Relaxed structures from a DFT study of C on Si's site near the interface of Si4O5N2 on Si(001)

They can include metastable forms and reference structures, such as a clean host or a free molecule. Learned potentials proposed many of the starting structures, and made any amorphous part.

A periodic cell (CH6N22O54Si153), relaxed in r2SCAN:
236
Lattice="11.5491 0 0 0 11.5491 0 -0.5436 -0.5228 28.8671" pbc="T T T"
O 10.883 7.38 0.173
O 0.405 11.261 0.302
Si 2.052 3.992 0.371
O 3.285 11.306 0.354
Si 9.52 3.889 0.547
Si 10.321 11.404 0.524
O 5.135 6.071 0.586
Si 4.578 7.588 0.645
Si 4.937 11.278 0.62
Si 5.127 3.364 0.755
O 1.392 2.655 0.993
Si 9.435 7.495 1.018
Si 2.287 7.64 1.041
Si 1.834 11.244 1.159
Si 9.617 1.807 1.803
O 5.553 8.104 1.845
Si 5.458 5.271 2.022
Si 9.533 9.605 2
Si 5.439 1.531 2.072
Si 1.83 5.625 2.095
Si 9.399 5.546 2.217
Si 1.674 1.667 2.306
Si 5.534 9.696 2.294
Si 1.813 9.386 2.453
Si 7.564 1.766 3.203
Si 7.394 5.605 3.395
Si 11.404 5.574 3.447
Si 7.601 9.672 3.413
Si 11.272 1.8 3.533
Si 3.686 5.609 3.54
Si 3.645 1.797 3.566
Si 11.315 9.443 3.552
Si 3.701 9.595 3.763
Si 7.489 3.659 4.723
Si 7.493 7.613 4.701
Si 7.559 -0.019 4.798
Si 11.344 7.494 4.849
Si 3.684 3.713 4.915
Si 11.364 3.711 4.881
Si 3.705 7.55 4.908
Si 11.315 11.403 4.864
Si 3.608 -0.037 5.018
Si 5.628 -0.086 6.198
Si 9.419 -0.11 6.227
Si 1.736 3.695 6.247
Si 5.635 3.681 6.209
Si 9.395 3.712 6.172
Si 1.732 7.542 6.206
Si 9.386 7.529 6.153
Si 5.648 7.563 6.2
Si 1.659 -0.105 6.268
Si 1.705 9.484 7.548
Si 5.606 9.508 7.538
Si 9.409 9.474 7.529
Si 1.714 1.79 7.622
Si 5.615 1.781 7.595
Si 9.438 1.802 7.582
Si 1.737 5.634 7.591
Si 5.64 5.628 7.557
Si 9.398 5.63 7.557
Si 3.671 1.757 8.926
Si 3.692 5.632 8.923
Si 11.341 5.633 8.931
Si 3.646 9.498 8.874
Si 7.51 9.493 8.921
Si 11.341 9.492 8.902
Si 7.522 1.764 8.951
Si 11.352 1.784 8.965
Si 7.517 5.628 8.963
Si -0.185 -0.16 10.315
Si 3.654 -0.168 10.287
Si 7.513 -0.158 10.326
Si -0.185 3.698 10.301
Si 3.677 3.677 10.268
Si 7.509 3.681 10.286
Si -0.186 7.59 10.271
Si 3.655 7.596 10.256
Si 7.51 7.583 10.286
Si 9.426 3.64 11.621
Si 1.763 3.654 11.639
Si 5.588 3.68 11.637
Si 9.45 7.605 11.625
Si 5.571 7.654 11.619
Si 1.756 -0.177 11.687
Si 5.557 -0.166 11.669
Si 9.446 -0.159 11.685
Si 1.738 7.556 11.651
Si 9.471 5.612 12.84
Si 5.529 5.688 12.854
Si 5.558 1.752 13.021
Si 1.748 5.583 12.962
Si 1.739 1.747 13.059
Si 9.435 1.755 13.056
Si 1.795 9.453 13.079
Si 5.608 9.515 13.117
Si 9.44 9.486 13.075
Si 7.509 5.767 14.045
Si -0.224 5.426 14.244
Si 3.687 5.663 14.31
Si -0.192 1.694 14.437
Si 7.475 1.713 14.385
Si 3.669 1.798 14.434
Si -0.161 9.403 14.399
Si 3.704 9.443 14.528
Si 7.551 9.609 14.519
Si 7.327 3.849 15.286
Si -0.132 7.345 15.528
Si 7.529 7.533 15.599
Si 3.605 3.793 15.74
Si -0.194 -0.253 15.805
Si 3.729 -0.116 15.81
Si -0.272 3.596 15.829
Si 3.732 7.457 15.878
Si 7.618 -0.032 16.056
Si 9.063 3.838 16.753
Si 5.616 4.43 16.794
Si 9.486 7.054 16.785
Si 1.681 6.846 16.92
Si 1.741 0.164 17.011
H 1.72 1.662 17.012
Si 5.781 6.782 16.958
Si 1.697 4.345 17.058
Si 5.575 -0.069 17.304
N 9.291 5.4 17.424
Si 9.674 -0.069 17.481
O 8.296 2.728 17.769
O 1.37 7.795 18.225
O 5.361 10.079 18.197
O 6.034 3.929 18.336
N 5.642 1.317 18.415
N 9.776 7.605 18.414
O 9.46 10.197 18.45
O 10.235 1.071 18.546
O 1.98 3.669 18.53
O 6.293 6.94 18.512
Si 6.891 2.573 18.597
Si 9.709 5.98 18.964
Si 1.839 -0.085 19.34
Si 9.383 8.903 19.42
O 11.137 5.423 19.479
Si 4.425 9.904 19.542
N 3.554 -0.141 19.595
O 3.42 8.626 19.551
Si 1.81 8.329 19.68
Si 4.529 1.285 19.777
N 1.042 1.453 19.939
Si 7.142 7.027 19.899
Si 10.867 1.279 20.05
Si 1.915 3.01 20.02
N 7.796 8.636 20.014
N 1.18 9.951 20
O 7.384 2.299 20.102
N 8.496 5.904 20.141
N 3.481 2.493 20.549
O 1.361 7.072 20.684
O 7.557 -0.322 20.782
O 10.375 8.988 20.75
O 5.411 9.678 20.803
O 10.637 -0.047 20.944
O 10.118 2.458 20.875
Si 0.445 5.666 20.852
H 6.135 6.802 20.936
O 1.327 4.258 20.953
Si 7.016 9.725 21.06
Si 7.031 1.157 21.222
Si -0.077 10.135 21.159
N 5.352 1.112 21.327
Si 9.034 5.633 21.758
H 2.872 0.512 22.077
Si 3.869 1.587 22.054
N 10.762 5.838 22.065
Si 9.226 2.649 22.243
O 8.61 4.136 22.214
O 7.964 1.633 22.448
O 8.085 6.691 22.549
O 7.321 9.273 22.6
O 0.647 10.232 22.615
Si 7.237 7.818 23.314
O 5.645 7.442 23.373
O 10.146 2.398 23.527
O 3.973 2.01 23.625
Si 10.977 6.111 23.788
O 10.726 7.742 24.018
Si 1.055 10.797 24.103
H 7.085 4.381 24.349
O 2.536 -0.105 24.378
O 0.013 0.411 24.445
O 9.579 5.518 24.425
O 3.23 8.088 24.358
N 0.692 5.369 24.536
Si 4.718 7.535 24.693
Si 3.608 1.014 24.892
Si 10.59 1.62 24.865
N 7.835 7.762 24.925
N 0.889 9.425 25.112
N 7.101 4.976 25.165
H 0.02 3.529 25.255
Si 8.376 6.097 25.309
Si 10.906 8.711 25.296
O 4.952 0.272 25.418
O 4.612 6.061 25.398
O 9.805 9.878 25.497
Si 2.209 8.473 25.581
O 9.362 0.936 25.695
O -0.208 2.726 25.772
N 5.394 8.66 25.819
Si 1.385 5.559 25.996
Si 7.079 8.866 26.026
N 7.311 10.591 26.035
O 3.088 1.953 26.107
Si 5.745 5.173 26.162
O 1.908 7.064 26.326
Si 8.954 11.028 26.273
O 2.529 4.499 26.415
Si 5.96 -0.053 26.662
O 10.938 7.817 26.654
O 2.963 9.413 26.655
N 5.167 3.68 26.779
Si 3.464 3.309 26.934
N 8.865 6.141 26.952
Si 4.461 9.144 27.161
O 6.507 1.317 27.337
N 0.116 5.255 27.33
O 6.298 6.038 27.439
Si 10.423 6.525 27.455
O 7.472 8.398 27.544
Si 6.189 2.806 27.928
Si 7.622 6.817 27.947
N 5.1 10.576 27.885
O 9.215 10.998 27.88
C 0.035 4.197 28.123
O 4.399 7.937 28.223
O 7.681 3.386 28.378
O 10.384 3.814 28.547
N 3.098 3.111 28.628
H 1.162 7.354 28.579

A periodic cell (CH6N22O54Si153), relaxed in HSE06:
236
Lattice="11.5491 0 0 0 11.5491 0 -0.5436 -0.5228 28.8671" pbc="T T T"
O 10.901 7.22 0.125
O 0.394 11.315 0.296
O 3.297 11.311 0.326
Si 9.444 3.818 0.386
Si 2.095 3.662 0.547
Si 10.308 11.375 0.541
O 5.117 6.027 0.597
Si 4.938 11.241 0.609
Si 4.562 7.542 0.667
Si 5.134 3.301 0.779
Si 9.471 7.428 0.973
Si 2.261 7.631 1.012
Si 1.841 11.367 1.114
Si 9.612 1.801 1.759
O 5.524 8.059 1.875
Si 5.445 5.226 2.027
Si 1.78 5.568 2.005
Si 9.568 9.546 1.975
Si 5.474 1.473 2.087
Si 1.81 1.888 2.142
Si 9.407 5.461 2.133
Si 5.531 9.659 2.286
Si 1.821 9.452 2.395
Si 7.594 1.738 3.199
Si 11.365 1.865 3.388
Si 7.413 5.565 3.353
Si 11.392 5.558 3.401
Si 7.621 9.636 3.377
Si 3.634 5.565 3.494
Si 11.344 9.448 3.529
Si 3.672 1.75 3.566
Si 3.693 9.578 3.745
Si 7.501 3.64 4.705
Si 7.51 7.579 4.664
Si 7.59 -0.053 4.772
Si 11.38 3.706 4.839
Si 11.354 7.486 4.807
Si 11.362 11.457 4.769
Si 3.691 3.686 4.893
Si 3.695 7.516 4.864
Si 3.629 -0.066 5.018
Si 9.414 3.7 6.143
Si 9.402 7.527 6.122
Si 1.666 -0.105 6.239
Si 5.658 -0.102 6.179
Si 9.471 -0.095 6.17
Si 1.744 3.685 6.223
Si 5.643 3.672 6.189
Si 1.735 7.529 6.18
Si 5.65 7.545 6.155
Si 5.649 5.624 7.535
Si 9.417 5.627 7.529
Si 1.709 9.479 7.518
Si 5.622 9.49 7.509
Si 9.44 9.484 7.487
Si 1.721 1.785 7.604
Si 5.629 1.772 7.575
Si 9.453 1.798 7.558
Si 1.747 5.626 7.572
Si 3.656 9.5 8.846
Si 3.682 1.757 8.908
Si 7.536 1.766 8.933
Si 11.362 1.784 8.95
Si 3.702 5.634 8.907
Si 7.532 5.631 8.939
Si 11.353 5.633 8.917
Si 7.534 9.499 8.888
Si 11.354 9.491 8.886
Si 3.663 7.604 10.24
Si -0.175 -0.158 10.302
Si 3.663 -0.167 10.27
Si 7.524 -0.155 10.309
Si -0.175 3.7 10.288
Si 3.688 3.679 10.254
Si 7.522 3.686 10.272
Si -0.174 7.594 10.26
Si 7.53 7.591 10.265
Si 9.439 3.65 11.615
Si 1.773 3.665 11.629
Si 5.599 3.687 11.627
Si 1.748 7.571 11.645
Si 9.463 7.617 11.619
Si 5.584 7.668 11.601
Si 1.766 -0.167 11.678
Si 5.566 -0.156 11.656
Si 9.457 -0.15 11.677
Si 9.485 5.624 12.835
Si 5.537 5.701 12.841
Si 5.564 1.76 13.019
Si 1.759 5.598 12.955
Si 1.749 1.761 13.053
Si 9.446 1.765 13.054
Si 1.801 9.471 13.081
Si 5.617 9.529 13.11
Si 9.45 9.501 13.075
Si 7.517 5.78 14.033
Si -0.209 5.456 14.247
Si 3.696 5.678 14.306
Si -0.179 1.719 14.441
Si 7.484 1.725 14.384
Si 3.672 1.816 14.44
Si -0.154 9.435 14.411
Si 3.713 9.464 14.529
Si 7.558 9.631 14.518
Si 7.333 3.865 15.281
Si -0.121 7.374 15.54
Si 7.535 7.547 15.584
Si 3.615 3.816 15.747
Si -0.186 -0.215 15.828
Si 3.728 -0.096 15.826
Si -0.259 3.629 15.83
Si 3.739 7.472 15.873
Si 7.624 -0.009 16.07
Si 9.068 3.865 16.747
Si 5.631 4.443 16.8
Si 9.486 7.082 16.784
Si 5.79 6.796 16.946
Si 1.691 6.889 16.942
Si 1.746 0.175 17.051
H 1.734 1.675 17.06
Si 1.707 4.374 17.073
Si 5.575 -0.035 17.321
N 9.289 5.43 17.419
Si 9.685 -0.02 17.515
O 8.302 2.76 17.77
O 1.388 7.853 18.247
O 5.352 10.118 18.214
O 6.046 3.943 18.343
N 5.655 1.345 18.44
N 9.759 7.632 18.425
O 6.301 6.983 18.499
O 9.492 10.232 18.472
O 10.225 1.129 18.593
Si 6.911 2.594 18.614
O 1.975 3.698 18.554
Si 9.693 6.005 18.957
Si 1.844 -0.057 19.398
Si 9.396 8.939 19.438
O 11.125 5.444 19.464
N 3.564 -0.097 19.625
O 3.417 8.674 19.584
Si 4.427 9.946 19.561
Si 1.812 8.373 19.713
Si 4.548 1.325 19.803
Si 7.142 7.067 19.886
N 1.045 1.482 19.978
Si 1.921 3.034 20.038
N 7.807 8.669 20.027
Si 10.87 1.315 20.093
O 7.43 2.303 20.112
N 8.475 5.912 20.132
N 1.202 9.987 20.118
N 3.481 2.518 20.581
O 1.353 7.093 20.689
Si 0.436 5.698 20.821
O 10.383 9.019 20.776
O 5.417 9.714 20.814
O 7.565 -0.304 20.853
O 10.604 -0.029 20.93
H 6.133 6.846 20.924
O 10.193 2.464 21.027
O 1.317 4.293 20.971
Si 7.016 9.742 21.085
Si -0.103 10.186 21.233
N 5.381 1.179 21.349
Si 7.065 1.191 21.257
Si 8.997 5.626 21.739
N 10.731 5.869 22.022
H 2.925 0.491 22.088
Si 3.883 1.599 22.077
O 8.647 4.137 22.261
Si 9.278 2.656 22.379
O 8.002 1.651 22.494
O 8.056 6.664 22.556
O 7.295 9.246 22.612
O 0.473 10.408 22.75
Si 7.193 7.792 23.315
O 5.602 7.419 23.366
O 3.937 2.022 23.649
O 10.136 2.455 23.736
H 1.111 4.628 23.739
Si 10.93 6.167 23.707
O 10.792 7.758 24.03
Si 0.969 10.896 24.248
H 7.016 4.394 24.294
N 0.798 5.41 24.298
O 2.496 -0.096 24.382
O 9.617 5.557 24.45
O 3.18 8.04 24.369
Si 4.678 7.499 24.692
O 0.084 0.605 24.782
Si 3.58 1.001 24.905
N 7.803 7.734 24.915
Si 10.526 1.737 25.143
N 7.073 4.943 25.138
N 0.85 9.453 25.179
Si 8.344 6.072 25.304
O 4.915 0.227 25.39
O 4.585 6.021 25.382
Si 10.88 8.701 25.355
O 9.783 9.877 25.504
Si 2.143 8.415 25.579
O 9.278 0.932 25.795
N 5.353 8.62 25.811
Si 1.28 5.431 25.952
Si 7.038 8.824 26.026
N 7.273 10.547 26.029
O 3.049 1.899 26.136
O 11.049 2.929 26.132
Si 5.715 5.131 26.157
O 1.721 6.973 26.211
O 2.472 4.412 26.309
Si 8.903 10.989 26.311
Si 5.911 -0.104 26.641
O 10.856 7.74 26.651
O 2.915 9.259 26.707
N 5.092 3.654 26.772
N 8.815 6.098 26.932
Si 3.396 3.262 26.969
N -0.048 5.054 27.036
Si 4.437 9.072 27.177
O 6.437 1.275 27.302
C -0.397 3.647 27.344
O 6.271 6 27.421
Si 10.415 6.362 27.404
O 7.428 8.355 27.535
Si 6.082 2.747 27.91
Si 7.6 6.775 27.934
N 5.066 10.523 27.862
O 9.171 10.91 27.905
O 9.971 3.618 28.041
O 0.579 3.002 28.078
O 4.428 7.884 28.252
O 7.499 3.369 28.406
H 1.181 7.339 28.529
N 3.118 3.006 28.675

A periodic cell (CH6N22O54Si153, charge -1, net moment 1 μB), relaxed in HSE06:
236
Lattice="11.5491 0 0 0 11.5491 0 -0.5436 -0.5228 28.8671" pbc="T T T"
O 10.9 7.22 0.124
O 0.398 11.311 0.279
O 3.295 11.309 0.312
Si 9.444 3.813 0.385
Si 10.314 11.374 0.543
Si 2.093 3.661 0.554
O 5.117 6.025 0.591
Si 4.935 11.241 0.612
Si 4.56 7.539 0.663
Si 5.131 3.299 0.783
Si 9.471 7.428 0.978
Si 2.261 7.628 1.013
Si 1.841 11.365 1.107
Si 9.612 1.796 1.757
O 5.533 8.062 1.857
Si 5.446 5.225 2.024
Si 1.78 5.565 2.007
Si 9.569 9.547 1.976
Si 5.474 1.469 2.085
Si 1.81 1.885 2.14
Si 9.407 5.457 2.131
Si 5.534 9.659 2.283
Si 1.82 9.452 2.391
Si 7.595 1.739 3.192
Si 11.366 1.862 3.384
Si 7.413 5.564 3.35
Si 11.39 5.557 3.4
Si 7.622 9.636 3.376
Si 3.636 5.562 3.493
Si 11.345 9.447 3.529
Si 3.672 1.748 3.564
Si 3.695 9.575 3.74
Si 7.496 3.638 4.705
Si 7.512 7.578 4.666
Si 7.593 -0.052 4.771
Si 11.378 3.703 4.838
Si 11.353 7.484 4.81
Si 11.365 11.455 4.771
Si 3.689 3.684 4.892
Si 3.693 7.514 4.865
Si 3.633 -0.07 5.017
Si 9.411 3.699 6.14
Si 9.402 7.525 6.125
Si 1.67 -0.11 6.24
Si 5.66 -0.103 6.18
Si 9.472 -0.098 6.171
Si 1.742 3.684 6.222
Si 5.642 3.674 6.19
Si 1.735 7.527 6.181
Si 5.651 7.544 6.155
Si 5.644 5.624 7.533
Si 9.419 5.624 7.525
Si 1.711 9.476 7.52
Si 5.622 9.489 7.508
Si 9.44 9.482 7.485
Si 1.722 1.784 7.601
Si 5.627 1.772 7.573
Si 9.452 1.797 7.554
Si 1.745 5.624 7.57
Si 3.681 1.756 8.908
Si 7.535 1.765 8.931
Si 11.361 1.782 8.947
Si 3.699 5.636 8.909
Si 7.531 5.631 8.935
Si 11.352 5.631 8.917
Si 3.658 9.498 8.851
Si 7.535 9.498 8.888
Si 11.354 9.49 8.887
Si 3.662 7.602 10.247
Si -0.178 -0.158 10.303
Si 3.661 -0.167 10.273
Si 7.522 -0.156 10.309
Si -0.173 3.698 10.289
Si 3.686 3.679 10.255
Si 7.521 3.686 10.269
Si -0.175 7.592 10.26
Si 7.53 7.59 10.265
Si 9.438 3.648 11.612
Si 1.772 3.663 11.63
Si 5.598 3.687 11.625
Si 1.747 7.571 11.644
Si 9.462 7.618 11.617
Si 5.585 7.667 11.601
Si 1.763 -0.166 11.677
Si 5.565 -0.156 11.656
Si 9.455 -0.15 11.676
Si 9.485 5.624 12.832
Si 5.538 5.7 12.84
Si 5.561 1.76 13.016
Si 1.758 5.598 12.954
Si 1.748 1.76 13.055
Si 9.443 1.765 13.055
Si 1.798 9.471 13.078
Si 5.615 9.529 13.11
Si 9.447 9.502 13.074
Si 7.518 5.778 14.034
Si -0.21 5.457 14.248
Si 3.695 5.679 14.307
Si -0.181 1.721 14.443
Si 7.481 1.726 14.385
Si 3.672 1.817 14.441
Si -0.155 9.435 14.41
Si 3.709 9.464 14.529
Si 7.556 9.63 14.521
Si 7.33 3.865 15.285
Si -0.123 7.376 15.54
Si 7.531 7.545 15.585
Si 3.613 3.816 15.748
Si -0.191 -0.215 15.827
Si 3.727 -0.096 15.826
Si -0.26 3.632 15.831
Si 3.736 7.474 15.873
Si 7.622 -0.011 16.069
Si 9.067 3.866 16.747
Si 5.628 4.445 16.802
Si 9.484 7.085 16.78
Si 5.786 6.795 16.945
Si 1.689 6.886 16.939
Si 1.742 0.179 17.048
H 1.726 1.678 17.075
Si 1.705 4.378 17.069
Si 5.575 -0.035 17.318
N 9.286 5.432 17.421
Si 9.682 -0.018 17.512
O 8.303 2.765 17.78
O 1.386 7.85 18.25
O 5.353 10.121 18.222
O 6.042 3.943 18.35
N 5.654 1.344 18.445
N 9.756 7.633 18.427
O 6.296 6.985 18.502
O 9.493 10.237 18.48
O 10.22 1.129 18.598
Si 6.909 2.596 18.615
O 1.972 3.703 18.557
Si 9.69 6.007 18.955
Si 1.841 -0.056 19.391
Si 9.394 8.94 19.437
O 11.121 5.445 19.468
N 3.561 -0.096 19.631
O 3.415 8.675 19.591
Si 4.425 9.948 19.564
Si 1.809 8.373 19.712
Si 4.546 1.325 19.802
Si 7.14 7.069 19.883
N 1.042 1.483 19.981
Si 1.918 3.036 20.036
N 7.805 8.671 20.029
Si 10.868 1.316 20.094
O 7.425 2.306 20.116
N 8.473 5.914 20.132
N 1.199 9.988 20.117
N 3.478 2.519 20.582
O 1.352 7.095 20.693
Si 0.434 5.699 20.822
O 10.38 9.02 20.779
O 5.414 9.715 20.82
O 7.562 -0.303 20.858
O 10.604 -0.026 20.937
H 6.135 6.849 20.927
O 10.191 2.464 21.03
O 1.316 4.294 20.975
Si 7.014 9.742 21.086
Si -0.104 10.186 21.231
Si 7.061 1.193 21.258
N 5.377 1.179 21.352
Si 8.996 5.627 21.737
N 10.728 5.868 22.023
H 2.918 0.492 22.092
Si 3.878 1.599 22.076
O 8.645 4.138 22.262
Si 9.274 2.656 22.379
O 7.997 1.653 22.497
O 8.056 6.664 22.557
O 7.293 9.246 22.614
O 0.475 10.403 22.748
Si 7.192 7.791 23.315
O 5.602 7.417 23.365
O 3.933 2.023 23.649
O 10.131 2.456 23.737
H 1.109 4.627 23.738
Si 10.928 6.166 23.708
O 10.791 7.757 24.029
Si 0.968 10.894 24.246
H 7.019 4.391 24.295
N 0.796 5.409 24.297
O 2.495 -0.097 24.381
O 3.18 8.036 24.365
O 9.614 5.556 24.451
Si 4.678 7.497 24.692
O 0.081 0.602 24.773
Si 3.579 1.001 24.905
N 7.802 7.734 24.914
Si 10.526 1.736 25.142
N 7.072 4.943 25.137
N 0.85 9.45 25.176
Si 8.342 6.072 25.306
O 4.915 0.226 25.386
O 4.585 6.019 25.379
Si 10.879 8.7 25.355
O 9.783 9.877 25.502
Si 2.143 8.412 25.576
O 9.279 0.931 25.795
N 5.352 8.621 25.807
Si 1.279 5.428 25.952
Si 7.036 8.824 26.025
N 7.273 10.547 26.026
O 3.048 1.898 26.135
O -0.489 2.925 26.126
Si 5.715 5.129 26.158
O 1.722 6.97 26.206
O 2.471 4.407 26.302
Si 8.902 10.987 26.314
Si 5.91 -0.106 26.641
O 10.858 7.738 26.649
O 2.916 9.262 26.698
N 5.091 3.652 26.77
N 8.815 6.1 26.932
Si 3.395 3.261 26.972
N -0.05 5.053 27.033
Si 4.436 9.071 27.175
O 6.435 1.275 27.296
C -0.397 3.644 27.344
O 6.273 6.001 27.417
Si 10.415 6.361 27.407
O 7.426 8.355 27.532
Si 6.08 2.745 27.915
Si 7.601 6.776 27.939
N 5.066 10.521 27.858
O 9.17 10.905 27.904
O 9.964 3.608 28.025
O 0.577 3.004 28.079
O 4.419 7.874 28.237
O 7.5 3.368 28.398
H 1.181 7.334 28.529
N 3.116 3.007 28.673
